Relaxed structures from a DFT study of these cases:
- Al on In's site with added F near the interface of amorphous HfO2 on amorphous In2O3
- Al on In's site near the interface of amorphous HfO2 on amorphous In2O3

They can include metastable forms and reference structures, such as a clean host or a free molecule. Learned potentials proposed many of the starting structures, and made any amorphous part.

A periodic cell (AlFHf40In51O158, charge -1), relaxed in r2SCAN:
251
Lattice="11 0 0 0 11 0 0 0 26.2338" pbc="T T T"
O 10.922 9.515 0.073
Hf 5.372 5.588 0.169
O 9.504 7.161 0.223
Hf 7.746 8.248 0.239
O 5.881 9.548 0.224
O 1.104 0.871 0.545
O 10.974 4.624 0.481
In 9.82 0.255 0.588
O 3.801 6.649 0.636
O 7.739 0.911 0.723
In 1.73 5.821 0.837
O 2.728 3.782 0.985
O 2.861 9.755 1.151
In 5.742 0.428 1.378
In 0.792 2.917 1.355
O 3.804 1.382 1.602
In 4.431 8.439 1.602
O 8.718 9.409 1.706
O 6.574 7.504 1.846
O 9.935 1.983 1.852
In 7.981 2.892 1.996
O 5.558 4.747 1.962
In 10.731 8.503 2.054
O 1.497 7.44 2.249
In 2.175 0.221 2.487
O 6.13 2.115 2.616
In 4.223 3.208 2.703
O 8.347 4.82 2.758
O 1.105 4.92 2.916
O 5.583 10.152 3.114
O 1.402 2.045 3.235
O 0.271 10.288 3.214
In 6.633 5.912 3.327
In 7.407 9.08 3.331
O 4.281 7.618 3.545
In 10.172 5.32 3.568
O 9.871 7.422 3.669
In 10.32 1.422 3.873
In 2.413 6.576 3.925
O 8.285 2.081 4.084
O 3.539 4.651 4.205
In 6.381 1.053 4.537
O 2.766 10.664 4.488
O 4.371 2.191 4.629
In 1.631 3.674 4.648
O 10.476 3.444 4.653
O 7.139 7.489 4.653
O 7.917 10.446 4.794
In 4.298 9.201 4.972
O 6.541 4.915 5.225
In 0.989 9.785 5.293
O 2.348 8.123 5.458
In 8.414 3.553 5.628
In 9.11 7.486 5.641
O 10.628 0.513 5.696
O 9.368 5.463 5.727
O 1.365 5.613 5.689
In 4.842 3.803 5.914
O 5.157 10.951 6.007
In 3.268 1.018 6.116
O 6.729 2.446 6.252
O 1.765 2.493 6.337
O 10.428 8.894 6.454
In 6.217 6.586 6.561
In 8.964 10.494 6.578
O 4.821 8.179 6.761
In 10.919 4.897 7.137
In 2.767 6.692 7.105
O 4.516 5.472 7.156
O 7.766 7.844 7.239
O 1.864 10.752 7.363
In 0.321 1.512 7.501
O 9.723 3.099 7.45
O 4.203 2.447 7.553
In 5.999 1.281 7.781
O 7.402 10.632 7.906
O 1.823 4.877 8.242
O 10.355 6.542 8.335
In 5.869 9.207 8.285
O 10.11 0.011 8.375
O 7.606 5.081 8.511
O 1.828 7.709 8.617
In 0.267 9.066 8.557
O 4.666 10.897 8.829
In 2.959 3.347 9.071
In 8.459 7.055 9.076
O 1.463 1.832 9.305
O 6.099 7.367 9.32
In 8.678 3.435 9.406
In 2.643 0.013 9.456
O 7.017 1.797 9.539
O 9.539 8.816 9.743
In 0.904 5.998 9.797
In 6.037 5.274 9.862
In 8.578 10.866 9.917
O 10.574 4.291 9.967
O 4.579 3.952 10.162
O 1.343 9.727 10.421
O 6.679 9.762 10.398
In 5.607 0.605 10.748
O 9.379 1.793 10.728
F 4.329 8.698 10.774
O 2.708 6.337 10.92
In 0.308 2.689 11.1
Al 6.07 8.079 11.089
O 3.62 0.774 11.193
O 7.869 7.297 11.177
O 7.602 4.292 11.263
O 2.251 3.477 11.379
In 2.283 8.247 11.534
O 0.292 6.941 11.593
O 5.533 6.302 11.746
In 3.771 4.931 11.938
In 9.664 8.261 11.858
O 8.924 10.259 12.054
O 6.699 1.042 12.424
In 8.14 2.593 12.407
In 7.511 5.853 12.726
O 0.865 1.448 12.825
In 3.041 1.979 12.768
O 10.153 3.64 12.827
O 6.009 8.642 12.86
In 10.937 5.516 13.148
O 4.558 3.366 13.166
O 3.128 8.711 13.406
O 0.054 9.007 13.428
In 7.198 10.257 13.388
In 10.38 10.951 13.398
O 9.267 6.809 13.492
O 9.191 1.583 14.031
O 3.815 5.754 14.014
O 7.204 3.557 14.197
O 1.384 4.093 14.164
Hf 4.732 7.643 14.193
O 3.613 0.815 14.447
O 6.351 6.1 14.453
Hf 0.101 2.62 14.583
In 2.229 10.212 14.625
Hf 5.273 4.19 14.833
O 8.635 9.356 14.782
O 0.57 6.431 14.947
O 6.855 0.404 15.199
O 0.506 0.494 15.203
Hf 10.342 8.073 15.223
Hf 2.321 5.514 15.5
Hf 7.912 2.249 15.632
O 5.886 8.392 15.577
O 9.664 3.66 15.655
O 1.131 8.874 15.778
O 3.474 3.799 15.894
O 3.327 7.21 16.068
Hf 4.81 0.593 16.193
O 8.992 6.546 16.217
O 5.85 2.63 16.258
O 3.611 9.939 16.323
Hf 6.969 6.922 16.416
O 9.153 0.87 16.629
O 0.89 2.502 16.569
Hf 8.054 10.154 16.592
O 5.64 5.358 16.692
O 9.903 9.19 17.004
Hf 9.326 4.809 17.259
Hf 2.412 8.563 17.283
Hf 0.123 0.803 17.385
O 1.805 5.106 17.411
O 8.005 3.285 17.481
O 6.193 10.826 17.509
O 3.594 1.234 17.644
O 7.389 8.457 17.631
Hf 2.548 3.135 17.652
Hf 6.217 4.043 18.025
O 0.758 7.473 18.127
O 1.292 10.301 18.108
O 7.572 5.689 18.262
O 4.375 3.506 18.547
O 10.588 4.521 18.743
O 8.478 10.321 18.844
O 1.459 1.691 18.935
O 10.053 1.589 19.024
Hf 10.239 8.686 18.975
Hf 6.518 9.71 19.134
O 3.199 9.015 19.204
Hf 1.236 5.861 19.343
Hf 2.876 0.143 19.378
O 5.793 7.892 19.517
O 2.093 3.902 19.641
O 3.186 6.239 19.657
O 9.055 7.332 19.836
O 4.917 10.773 19.915
Hf 0.196 2.982 20.097
O 6.11 4.529 20.101
Hf 7.138 6.47 20.224
Hf 8.922 0.62 20.415
O 10.507 10.038 20.422
Hf 4.056 3.712 20.51
O 7.179 1.84 20.566
O 0.484 7.583 20.627
Hf 4.007 7.677 20.6
O 3.627 1.744 20.791
O 7.15 10.284 21.068
O 0.275 5.018 21.158
O 1.98 10.752 21.228
O 9.555 2.555 21.309
O 8.43 5.205 21.277
Hf 5.601 0.818 21.524
O 5.482 6.668 21.632
Hf 7.447 3.531 21.797
Hf 9.874 6.625 21.84
Hf 0.871 9.176 21.858
O 1.057 2.538 21.978
O 3.176 4.757 21.968
O 7.821 7.654 21.974
O 5.359 2.902 22.128
O 2.764 8.047 22.147
O 9.251 0.214 22.388
O 10.011 8.598 22.699
O 4.26 10.962 22.737
Hf 2.479 1.121 22.81
Hf 8.032 9.621 22.898
Hf 1.281 4.516 23.004
O 6.497 4.788 23.229
Hf 10.222 1.849 23.253
O 0.541 6.5 23.253
Hf 6.619 6.792 23.443
O 6.773 0.329 23.525
O 8.189 2.757 23.452
Hf 4.44 4.43 23.566
O 0.792 0.593 23.713
O 6.194 8.825 23.675
O 2.996 2.855 23.81
O 9.053 6.352 23.877
O 1.176 9.038 23.926
O 10.722 3.727 24.013
Hf 2.656 7.329 24.129
O 4.674 6.409 24.196
O 2.524 5.268 24.425
Hf 5.058 10.332 24.545
Hf 10.47 7.913 24.734
O 8.615 9.121 24.84
O 3.131 0.472 24.86
O 3.558 8.953 24.948
O 9.387 1.17 25.002
Hf 7.449 1.813 25.083
In 9.401 4.865 25.385
O 4.953 3.896 25.465
O 5.49 1.181 25.569
O 6.887 6.621 25.559
Hf 1.841 10.125 25.631
O 1.267 7.327 25.665
In 3.544 2.287 25.878
O 7.898 3.588 26.127

A periodic cell (AlFHf40In51O158, charge -1), relaxed in r2SCAN:
251
Lattice="11 0 0 0 11 0 0 0 26.2338" pbc="T T T"
O 10.882 9.48 0.031
Hf 7.715 8.151 0.215
Hf 5.565 5.483 0.334
O 9.523 7.142 0.263
O 5.851 9.465 0.26
O 0.014 4.561 0.394
In 1.815 5.7 0.549
In 9.857 0.239 0.613
O 1.078 0.804 0.587
O 3.893 6.466 0.566
O 7.744 0.863 0.743
O 2.73 3.668 1.004
O 2.813 9.633 1.146
In 5.742 0.329 1.401
In 0.77 2.908 1.444
In 4.373 8.288 1.496
O 3.781 1.244 1.606
O 6.497 7.197 1.679
O 8.651 9.304 1.705
O 9.915 1.966 1.901
In 10.692 8.294 1.923
In 7.933 2.824 2.046
O 5.568 4.59 2.105
O 1.469 7.196 2.099
In 2.13 0.108 2.48
O 6.094 1.998 2.66
In 4.183 3.038 2.716
O 0.992 4.692 2.909
O 8.269 4.683 3.012
O 0.195 10.142 3.09
O 5.626 10.111 3.213
O 1.367 1.904 3.299
In 7.479 9.097 3.379
In 6.525 5.873 3.458
O 4.238 7.467 3.459
In 10.152 5.298 3.669
In 2.339 6.385 3.798
O 9.999 7.424 3.784
In 10.286 1.359 3.923
O 8.233 1.905 4.091
O 3.475 4.456 4.195
O 2.655 10.484 4.534
In 6.304 0.873 4.589
O 7.146 7.493 4.561
O 4.316 1.924 4.665
In 1.549 3.546 4.684
O 10.402 3.352 4.767
In 4.207 8.974 4.954
O 7.845 10.354 4.993
In 0.763 9.516 5.066
O 2.226 7.97 5.323
O 6.39 4.897 5.393
In 8.271 3.474 5.519
O 1.193 5.529 5.549
O 10.682 0.394 5.709
O 9.175 5.407 5.688
In 8.948 7.443 5.735
In 4.753 3.626 5.846
In 3.169 0.79 6.179
O 6.643 2.296 6.24
O 5.052 10.613 6.217
O 1.789 2.439 6.417
O 10.332 8.839 6.503
In 8.963 10.5 6.706
O 4.609 7.851 6.765
In 10.69 4.816 7.048
In 2.577 6.615 7.004
In 6.017 6.247 7.078
O 4.17 5.139 7.224
O 7.503 7.816 7.237
O 9.531 2.979 7.379
O 4.155 2.285 7.519
In 0.31 1.504 7.556
O 1.86 10.802 7.663
In 5.95 1.303 7.921
In 5.696 9.232 8.043
O 1.544 4.894 8.085
O 7.369 10.711 8.132
O 10.044 6.431 8.238
O 10.107 0.039 8.433
O 7.234 5.141 8.593
O 1.658 7.577 8.568
In 0.381 9.186 8.644
In 2.945 3.536 8.673
In 8.263 7.11 9.105
O 4.675 10.889 9.075
In 8.562 3.372 9.296
O 1.468 2.078 9.373
O 6.017 7.689 9.412
O 6.562 2.382 9.619
In 2.607 0.253 9.695
In 0.655 5.939 9.68
O 9.517 8.806 9.683
O 10.35 4.236 9.786
In 8.598 10.754 10.021
O 4.032 4.366 10.183
In 6.011 4.617 10.244
O 1.382 9.814 10.506
O 9.248 1.772 10.634
In 5.542 0.692 10.909
O 6.668 9.847 10.894
F 3.54 7.518 10.992
In 0.278 2.878 11.072
Al 6.163 7.962 11.221
O 3.592 1.229 11.31
O 7.772 4.292 11.341
O 1.597 4.626 11.311
O 0.368 7.115 11.325
O 7.92 7.31 11.255
O 5.694 6.157 11.709
In 9.72 8.276 11.821
In 3.604 5.492 11.994
In 1.948 8.419 12.048
O 9.056 10.274 12.055
In 8.241 2.566 12.422
O 6.744 1.099 12.475
O 0.915 1.581 12.73
O 10.222 3.76 12.843
In 7.737 5.846 12.816
In 3.014 2.335 13.025
In 0.362 5.563 12.967
O 5.912 8.506 12.997
O 4.456 3.81 13.088
In 7.202 10.183 13.235
O 2.258 6.536 13.264
O 0.219 9.007 13.304
O 9.573 6.819 13.424
O 3.276 9.259 13.429
In 10.437 10.934 13.444
O 9.28 1.592 14
O 7.164 3.392 14.127
O 1.659 3.898 14.118
O 4.426 6.11 14.387
Hf 0.124 2.699 14.545
O 3.677 1.112 14.589
Hf 4.572 8.149 14.64
O 8.784 9.386 14.636
O 7.005 5.874 14.718
Hf 5.433 4.351 14.836
In 2.292 10.5 14.758
O 6.903 0.371 15.137
O 0.54 0.603 15.154
O 0.523 6.228 15.159
Hf 10.462 7.965 15.176
Hf 2.489 5.631 15.346
Hf 7.956 2.234 15.617
O 9.661 3.665 15.594
O 1.218 8.886 15.643
O 6.24 8.459 15.707
O 3.596 3.93 15.876
O 3.885 9.824 16.048
Hf 4.941 0.675 16.182
O 3.321 7.303 16.217
O 5.935 2.627 16.311
O 9.166 6.627 16.357
Hf 7.117 6.859 16.505
Hf 8.096 10.095 16.466
O 9.167 0.846 16.581
O 0.896 2.564 16.572
O 5.7 5.372 16.779
O 10.029 9.329 16.882
Hf 9.439 4.796 17.219
Hf 2.275 8.6 17.327
Hf 0.129 0.871 17.376
O 1.88 5.172 17.355
O 8.091 3.284 17.461
O 6.261 10.747 17.47
O 3.683 1.207 17.623
Hf 2.593 3.259 17.585
O 7.786 8.428 17.769
O 1.51 10.479 17.843
Hf 6.286 4.001 18.035
O 0.692 7.561 18.119
O 7.675 5.635 18.291
O 4.413 3.485 18.549
O 10.656 4.516 18.735
Hf 9.939 8.659 18.812
O 8.508 10.414 18.815
O 1.509 1.744 18.922
O 10.091 1.611 19.031
Hf 6.592 9.708 19.112
O 3.176 9.089 19.157
Hf 2.935 0.212 19.332
Hf 1.251 5.883 19.311
O 5.845 7.869 19.365
O 2.143 3.952 19.628
O 3.185 6.307 19.612
O 9.059 7.246 19.911
O 4.966 10.736 19.915
Hf 0.252 2.987 20.108
O 6.138 4.49 20.118
Hf 7.153 6.431 20.218
O 10.52 9.942 20.251
Hf 8.966 0.627 20.417
Hf 4.087 3.703 20.509
Hf 4.043 7.745 20.499
O 7.213 1.819 20.582
O 0.518 7.461 20.635
O 3.683 1.733 20.768
O 7.198 10.26 21.06
O 0.291 4.948 21.173
O 1.948 10.779 21.198
O 9.595 2.519 21.334
O 8.442 5.16 21.293
Hf 5.628 0.798 21.525
O 5.486 6.707 21.519
Hf 0.863 9.131 21.726
Hf 7.456 3.51 21.822
Hf 9.919 6.557 21.822
O 1.109 2.504 21.975
O 3.203 4.734 21.998
O 7.814 7.611 22.009
O 2.8 8.102 22.047
O 5.381 2.864 22.158
O 9.33 0.146 22.37
O 10.027 8.549 22.642
O 4.273 10.954 22.738
Hf 2.472 1.077 22.813
Hf 8.057 9.575 22.881
Hf 1.321 4.468 23.005
O 6.47 4.798 23.198
O 0.668 6.485 23.203
Hf 10.238 1.812 23.271
Hf 6.491 6.816 23.381
O 6.801 0.325 23.532
O 8.205 2.776 23.505
Hf 4.451 4.393 23.615
O 6.172 8.844 23.646
O 0.811 0.623 23.793
O 3.014 2.816 23.827
O 1.169 9.056 23.827
O 9.231 6.295 23.897
O 10.753 3.68 23.99
O 4.57 6.434 23.984
Hf 2.639 7.319 23.994
O 2.496 5.236 24.516
Hf 5.038 10.312 24.538
Hf 10.484 7.883 24.681
O 8.594 9.025 24.81
O 3.133 0.413 24.882
O 3.548 8.909 24.908
O 9.378 1.136 25.018
Hf 7.448 1.769 25.098
In 9.411 4.766 25.34
O 6.89 6.561 25.437
O 4.984 3.885 25.515
O 5.494 1.13 25.597
O 1.303 7.399 25.609
Hf 1.813 10.048 25.596
In 3.547 2.228 25.886
O 7.856 3.589 26.188

A periodic cell (AlFHf40In51O158, net moment 1 μB), relaxed in r2SCAN:
251
Lattice="11 0 0 0 11 0 0 0 26.2338" pbc="T T T"
O 10.902 9.505 0.022
Hf 5.388 5.524 0.191
Hf 7.731 8.21 0.24
O 5.857 9.51 0.23
O 9.527 7.206 0.3
O 10.97 4.589 0.368
O 1.096 0.857 0.543
In 9.835 0.238 0.627
O 3.793 6.569 0.625
O 7.735 0.884 0.735
In 1.719 5.76 0.736
O 2.717 3.724 0.974
O 2.815 9.704 1.133
In 5.743 0.385 1.378
In 0.76 2.921 1.351
In 4.389 8.384 1.525
O 3.791 1.313 1.58
O 8.661 9.412 1.702
O 9.91 2.007 1.848
O 6.531 7.475 1.837
In 7.939 2.887 1.988
O 5.561 4.715 1.995
In 10.65 8.412 1.955
O 1.416 7.346 2.186
In 2.139 0.19 2.452
O 6.102 2.088 2.616
In 4.206 3.136 2.646
O 0.982 4.82 2.836
O 8.28 4.773 2.897
O 0.182 10.272 3.081
O 1.357 2.003 3.247
O 5.601 10.186 3.185
In 6.56 5.941 3.382
In 7.415 9.072 3.356
O 4.21 7.578 3.492
In 10.126 5.414 3.59
In 2.356 6.523 3.833
O 9.869 7.529 3.764
In 10.289 1.462 3.874
O 8.255 2.023 4.055
O 3.483 4.553 4.117
In 6.325 0.951 4.542
O 2.643 10.616 4.513
O 4.328 2.018 4.603
In 1.572 3.649 4.595
O 7.059 7.519 4.668
O 10.428 3.478 4.756
In 4.192 9.099 4.95
O 7.86 10.421 4.896
In 0.767 9.67 5.053
O 6.399 4.936 5.294
O 2.212 8.119 5.362
In 8.282 3.57 5.503
O 1.252 5.638 5.512
O 9.151 5.519 5.607
O 10.682 0.549 5.686
In 4.752 3.723 5.771
In 8.929 7.557 5.773
In 3.215 0.927 6.141
O 6.683 2.365 6.183
O 5.053 10.692 6.153
O 1.836 2.626 6.397
O 10.317 8.987 6.466
In 8.936 10.653 6.633
O 4.597 7.979 6.813
In 10.739 4.962 6.898
In 6.041 6.394 6.856
In 2.608 6.774 7.025
O 4.159 5.27 7.118
O 7.444 8.043 7.262
O 4.209 2.423 7.449
O 9.624 3.185 7.439
In 0.319 1.682 7.493
O 1.876 10.962 7.605
In 6.04 1.525 7.962
In 5.718 9.441 7.978
O 1.509 5.093 8.117
O 9.937 6.5 8.121
O 7.402 10.88 8.066
O 10.118 0.212 8.358
In 2.935 3.685 8.526
O 7.136 5.444 8.492
O 1.627 7.773 8.55
In 0.394 9.418 8.526
O 4.708 0.149 8.994
In 8.173 7.317 9.104
O 1.458 2.243 9.321
In 8.734 3.571 9.391
O 6.795 2.651 9.492
In 2.627 0.436 9.619
In 0.489 6.229 9.559
O 9.637 8.923 9.644
O 6.029 8.197 9.662
In 8.735 10.896 9.989
O 4.068 4.311 10.098
O 10.45 4.473 10.09
In 6.057 4.635 10.099
O 1.334 10.034 10.427
O 9.379 1.865 10.674
O 6.882 10.115 10.752
In 5.352 0.563 11.017
In 0.354 2.882 11.123
O 8.334 7.103 11.107
F 4.267 9.626 11.154
O 3.498 1.364 11.311
O 3.526 7.279 11.275
Al 5.223 7.947 11.284
O 7.754 4.289 11.361
O 0.603 7.078 11.434
O 5.751 6.156 11.586
O 1.776 4.424 11.78
In 9.862 8.282 11.773
In 2.095 8.651 11.791
In 3.69 5.327 11.959
O 9.085 10.246 12.053
O 6.776 1.002 12.404
In 8.235 2.579 12.441
In 7.65 6 12.679
O 0.899 1.558 12.787
O 10.213 3.675 12.926
In 0.238 5.481 12.918
O 5.842 8.495 12.968
In 2.932 2.372 13.09
O 4.532 3.682 13.094
In 7.248 10.078 13.225
O 0.317 9.058 13.273
O 9.574 6.842 13.447
In 10.478 10.962 13.377
O 3.151 8.992 13.572
O 9.239 1.534 14.024
O 7.159 3.319 14.177
O 4.023 6.035 14.163
O 1.618 3.842 14.35
O 3.644 1.001 14.558
Hf 0.087 2.624 14.633
O 6.784 5.909 14.55
O 8.793 9.285 14.641
O 0.83 6.38 14.738
Hf 4.541 8.033 14.686
Hf 5.437 4.251 14.808
In 2.254 10.396 14.793
O 6.888 0.28 15.115
Hf 10.477 7.965 15.107
O 0.51 0.514 15.187
Hf 2.473 5.469 15.534
Hf 7.938 2.135 15.65
O 9.637 3.59 15.679
O 6.269 8.391 15.69
O 1.226 8.796 15.728
O 3.634 3.81 15.938
O 3.89 9.721 16.062
Hf 4.92 0.585 16.163
O 5.914 2.549 16.296
O 9.248 6.483 16.276
O 3.398 7.166 16.32
Hf 7.185 6.785 16.417
Hf 8.075 10.002 16.465
O 9.143 0.752 16.599
O 0.86 2.437 16.654
O 5.735 5.327 16.695
O 10.027 9.262 16.887
Hf 9.39 4.693 17.32
Hf 0.105 0.723 17.403
O 1.798 5.042 17.389
Hf 2.306 8.494 17.384
O 8.043 3.176 17.526
O 6.251 10.665 17.455
O 3.652 1.127 17.606
Hf 2.583 3.078 17.642
O 7.775 8.316 17.744
O 1.53 10.364 17.891
Hf 6.251 3.955 18.011
O 0.706 7.456 18.159
O 7.66 5.584 18.256
O 4.413 3.396 18.558
O 10.636 4.429 18.797
Hf 9.944 8.574 18.814
O 8.495 10.309 18.814
O 10.088 1.518 19.034
O 1.512 1.621 18.97
Hf 6.574 9.632 19.11
O 3.193 8.983 19.229
Hf 2.936 0.106 19.373
Hf 1.24 5.792 19.384
O 5.84 7.801 19.439
O 2.14 3.845 19.634
O 3.188 6.205 19.626
O 9.077 7.147 19.898
O 4.979 10.706 19.884
Hf 0.253 2.886 20.127
O 6.137 4.447 20.093
Hf 7.151 6.369 20.237
O 10.526 9.848 20.247
Hf 8.948 0.553 20.411
Hf 4.094 3.63 20.517
O 7.216 1.756 20.577
Hf 4.045 7.615 20.573
O 0.535 7.372 20.69
O 3.672 1.662 20.793
O 7.189 10.197 21.047
O 0.311 4.877 21.194
O 1.954 10.689 21.216
O 9.592 2.446 21.326
O 8.443 5.097 21.307
Hf 5.633 0.735 21.521
O 5.503 6.606 21.608
Hf 7.468 3.439 21.818
Hf 0.863 9.054 21.755
Hf 9.907 6.5 21.85
O 1.097 2.421 21.99
O 3.209 4.687 21.973
O 7.825 7.561 21.985
O 5.389 2.818 22.14
O 2.797 7.976 22.113
O 9.339 0.076 22.352
O 10.025 8.491 22.658
O 4.276 10.869 22.713
Hf 2.494 1.019 22.809
Hf 8.052 9.523 22.875
Hf 1.323 4.41 23.026
O 6.507 4.72 23.239
Hf 10.251 1.729 23.265
O 0.555 6.384 23.29
O 6.796 0.266 23.494
O 8.232 2.707 23.481
Hf 6.619 6.729 23.453
Hf 4.46 4.361 23.582
O 6.196 8.761 23.666
O 0.833 0.532 23.801
O 2.998 2.788 23.803
O 9.069 6.277 23.91
O 1.173 8.972 23.853
O 10.756 3.6 23.995
Hf 2.659 7.271 24.086
O 4.678 6.348 24.174
O 2.539 5.207 24.457
Hf 5.059 10.267 24.532
Hf 10.475 7.85 24.717
O 3.161 0.398 24.847
O 8.604 9.024 24.808
O 3.552 8.889 24.932
O 9.377 1.061 24.998
Hf 7.45 1.727 25.079
In 9.392 4.698 25.277
O 4.95 3.835 25.491
O 5.496 1.116 25.552
O 6.891 6.568 25.567
O 1.284 7.335 25.644
Hf 1.809 10.071 25.569
In 3.519 2.22 25.862
O 7.873 3.528 26.123

A periodic cell (AlFHf40In51O158, charge +1), relaxed in r2SCAN:
251
Lattice="11 0 0 0 11 0 0 0 26.2338" pbc="T T T"
O 10.897 9.466 0.077
O 9.496 7.059 0.173
Hf 7.745 8.146 0.222
O 5.9 9.447 0.187
Hf 5.439 5.494 0.263
O 0.012 4.57 0.464
In 9.845 0.235 0.578
O 1.105 0.809 0.577
O 3.833 6.529 0.643
O 7.761 0.844 0.714
In 1.75 5.764 0.771
O 2.748 3.704 1.014
O 2.841 9.68 1.17
In 5.771 0.298 1.375
In 0.813 2.873 1.354
O 3.823 1.286 1.631
In 4.43 8.352 1.565
O 8.67 9.299 1.708
O 9.938 1.973 1.846
O 6.549 7.304 1.797
In 7.955 2.833 1.985
O 5.618 4.559 2.025
In 10.703 8.51 2.083
O 1.409 7.374 2.174
In 2.168 0.17 2.511
O 6.17 1.915 2.662
O 8.393 4.777 2.696
In 4.288 3.022 2.775
O 1.083 4.889 2.978
O 5.523 9.902 3.016
O 0.238 10.314 3.241
O 1.395 2.024 3.268
In 6.683 5.764 3.349
In 7.392 8.951 3.339
O 4.17 7.467 3.49
In 10.141 5.34 3.601
O 9.833 7.461 3.715
In 10.308 1.448 3.86
In 2.286 6.573 3.88
O 8.297 2.148 4.076
O 3.566 4.478 4.215
O 2.771 10.728 4.542
In 6.491 0.947 4.638
In 1.642 3.609 4.678
O 7.093 7.343 4.655
O 4.6 2.035 4.804
O 10.515 3.489 4.818
In 4.189 9.107 4.808
O 7.955 10.334 4.79
O 6.554 4.678 5.34
In 0.903 9.93 5.346
O 2.19 8.188 5.379
O 10.557 0.711 5.744
In 8.467 3.448 5.748
O 1.48 5.62 5.67
O 9.244 5.554 5.669
In 9.101 7.641 5.703
In 4.706 3.834 5.9
O 5.249 10.584 5.976
In 3.456 0.835 6.352
O 7.387 1.725 6.515
O 2.014 2.591 6.512
In 6.287 6.478 6.524
O 10.284 9.122 6.534
O 4.67 7.926 6.583
In 8.797 10.83 6.678
In 10.881 5.034 6.96
In 2.735 6.872 7.068
O 7.556 8.048 7.201
O 1.7 10.808 7.279
O 4.489 5.432 7.384
In 0.382 1.657 7.524
O 4.449 2.52 7.529
O 9.753 3.324 7.581
In 5.64 9.337 7.867
In 6.129 1.355 8.192
O 1.702 5.05 8.226
O 10.232 6.597 8.181
O 7.348 10.595 8.307
O 4.412 0.043 8.449
O 10.064 0.297 8.399
O 7.371 5.526 8.435
In 0.428 9.459 8.544
In 2.972 3.509 8.643
O 1.743 7.814 8.624
In 8.47 7.374 8.963
O 1.56 2.096 9.388
O 6.7 2.884 9.382
In 8.564 3.849 9.441
In 5.573 5.754 9.435
O 5.58 7.934 9.459
In 0.737 6.16 9.684
O 9.667 9.036 9.727
In 2.989 0.328 9.937
In 8.731 0.032 10.036
O 4.234 4.318 10.141
O 10.33 4.6 10.245
O 1.372 10.162 10.411
O 9.375 2.005 10.699
O 6.706 0.402 10.768
F 4.177 9.717 10.935
O 8.109 7.207 10.97
In 0.351 2.893 11.06
In 5.559 2.864 11.163
Al 4.962 8.087 11.177
O 3.774 1.71 11.259
O 3.309 7.337 11.258
O 0.434 7.185 11.433
O 7.396 4.217 11.483
O 1.677 4.663 11.547
O 5.555 6.3 11.514
In 9.658 8.307 11.788
In 1.895 8.716 11.804
In 3.606 5.411 11.995
O 6.723 1.168 12.068
O 8.785 10.252 12.094
In 8.414 2.72 12.491
In 7.43 6.076 12.545
O 0.93 1.596 12.766
In 0.112 5.567 12.827
O 5.707 8.628 12.788
O 4.587 3.677 12.99
O 10.248 3.713 12.963
In 2.936 2.313 13.104
O 0.198 9.075 13.24
In 6.954 10.224 13.183
O 9.404 6.85 13.388
O 3.073 9.065 13.508
In 10.18 10.813 13.608
O 9.239 1.568 14.043
O 3.93 6.042 14.086
O 7.097 3.173 14.176
O 1.682 3.846 14.212
O 6.68 5.831 14.46
O 3.648 0.986 14.554
Hf 0.137 2.627 14.587
Hf 4.435 8.053 14.617
O 8.836 9.337 14.646
O 0.739 6.334 14.71
Hf 5.442 4.195 14.828
In 2.185 10.427 14.759
O 6.853 0.273 15.033
Hf 10.405 7.912 15.143
O 0.468 0.532 15.184
O 6.232 8.363 15.418
Hf 2.425 5.45 15.484
Hf 7.948 2.11 15.698
O 9.633 3.533 15.696
O 1.149 8.824 15.706
O 3.623 3.804 15.883
O 3.832 9.717 16.045
Hf 4.888 0.594 16.19
O 9.135 6.422 16.187
O 3.355 7.171 16.238
O 5.902 2.527 16.317
Hf 7.104 6.777 16.34
Hf 8.054 9.938 16.471
O 9.148 0.679 16.594
O 0.915 2.475 16.589
O 5.716 5.286 16.662
O 9.879 8.973 16.934
Hf 9.349 4.696 17.308
Hf 2.318 8.54 17.331
Hf 0.112 0.82 17.421
O 1.821 5.043 17.36
O 6.279 10.752 17.431
O 8.03 3.159 17.547
O 3.589 1.102 17.592
O 7.407 8.324 17.615
Hf 2.588 3.101 17.653
Hf 6.248 3.955 18.037
O 1.365 10.331 17.955
O 0.783 7.429 18.102
O 7.626 5.596 18.23
O 4.411 3.38 18.551
O 10.635 4.46 18.753
O 8.534 10.202 18.81
O 1.488 1.659 18.945
O 10.053 1.565 19.012
Hf 10.162 8.6 18.95
Hf 6.56 9.653 19.095
O 3.184 9.011 19.178
Hf 2.909 0.118 19.41
Hf 1.258 5.808 19.355
O 5.805 7.861 19.498
O 2.135 3.869 19.619
O 3.194 6.223 19.622
O 9.035 7.252 19.831
O 4.958 10.729 19.874
Hf 0.229 2.933 20.13
O 6.114 4.474 20.081
Hf 7.13 6.413 20.221
O 10.549 9.977 20.348
Hf 8.937 0.55 20.408
Hf 4.089 3.646 20.526
O 7.201 1.778 20.556
O 0.469 7.497 20.587
Hf 4.027 7.645 20.578
O 3.647 1.678 20.78
O 7.187 10.225 21.029
O 0.301 4.941 21.155
O 8.437 5.13 21.247
O 1.973 10.708 21.231
O 9.581 2.478 21.307
Hf 5.626 0.752 21.524
O 5.473 6.611 21.586
Hf 7.457 3.468 21.798
Hf 9.874 6.543 21.84
Hf 0.872 9.103 21.82
O 1.088 2.481 21.985
O 3.189 4.686 21.972
O 7.812 7.574 21.962
O 5.375 2.83 22.118
O 2.76 8.01 22.102
O 9.281 0.135 22.364
O 10.011 8.528 22.657
O 4.262 10.904 22.726
Hf 2.485 1.059 22.84
Hf 8.036 9.551 22.882
Hf 1.294 4.452 23.023
O 6.484 4.737 23.199
O 0.576 6.451 23.226
Hf 10.229 1.792 23.258
O 8.193 2.699 23.448
Hf 6.581 6.741 23.427
O 6.776 0.275 23.496
Hf 4.44 4.38 23.595
O 6.18 8.778 23.624
O 0.8 0.57 23.758
O 3.013 2.794 23.832
O 9.095 6.277 23.85
O 1.169 9.007 23.89
O 10.724 3.671 24.009
O 4.641 6.377 24.121
Hf 2.654 7.279 24.086
O 2.519 5.215 24.45
Hf 5.056 10.267 24.534
Hf 10.472 7.852 24.709
O 8.603 9.026 24.813
O 3.14 0.403 24.881
O 3.552 8.889 24.942
O 9.379 1.105 24.986
Hf 7.449 1.755 25.079
In 9.407 4.827 25.404
O 4.976 3.852 25.491
O 6.872 6.536 25.516
O 5.501 1.104 25.582
O 1.285 7.311 25.635
Hf 1.836 10.047 25.637
In 3.565 2.224 25.903
O 7.889 3.536 26.125
